Simulation summary

crystal & space group & case & functional & net spin on all the O atoms [electrons] & net spin on all the Si atoms [electrons] \\
\hline
alpha-quartz SiO2 & P3221 & interstitial O next to interstitial O, charge -1, spin 1/2, about C1 symmetry & PBEsol on HSE06 geometries & 1.00 & 0.00 \\